DFT results

According to r2SCAN, V_Zn^{0} in CaZnSnS4 (calcium zinc tin sulfide) [Fdd2] has a change in total supercell magnetisation on introducing a vacancy of 0.00 μ_B. According to r²SCAN+rVV10, V_Hg^{0} in Hg2CdTe2S [Cc] has a change in total supercell magnetisation on introducing a vacancy of 0.00 μ_B. According to r2SCAN, V_Pt^{0} in NiPtSi2 (nickel platinum silicide) [P21/m] has a change in total supercell magnetisation on introducing a vacancy of 0.00 μ_B. According to r2SCAN, a neutral La vacancy in La2O2Te [I4/mmm] has a change in total supercell magnetisation on introducing a vacancy of 3 μ_B. At the r2SCAN level, V_N^{0} in Ti8ON7 [Fm-3m] shows a change in total supercell magnetisation on introducing a vacancy of 0.00 μ_B. At the r²SCAN+rVV10 level, a neutral Te vacancy in CsSnSbTe3 [P21/m] shows a change in total supercell magnetisation on introducing a vacancy of 0.00 μ_B. At the r²SCANh level, a neutral O vacancy in LuWO4 [P2/c] shows a change in total supercell magnetisation on introducing a vacancy of 0.00 μ_B. According to r2SCAN, a neutral O vacancy in Zr3SiO8 [I-42m] has a change in total supercell magnetisation on introducing a vacancy of 0.00 μ_B. At the r2SCAN level, V_Mg^{0} in ordered Mg1.5Cd0.5Au [P-3m1] shows a change in total supercell magnetisation on introducing a vacancy of 0.00 μ_B. According to r2SCAN, V_Cu^{0} in BaCu2Te2 (barium copper telluride) [Pnma] has a change in total supercell magnetisation on introducing a vacancy of 0.00 μ_B. At the r2SCAN level, V_Sr^{0} in Sr2Au3In2 intermetallic [Cmcm] shows a change in total supercell magnetisation on introducing a vacancy of 0.00 μ_B. According to r²SCAN+rVV10, V_Cd^{0} in CdAl3Sb3Te [R3m] has a change in total supercell magnetisation on introducing a vacancy of 0.89 μ_B.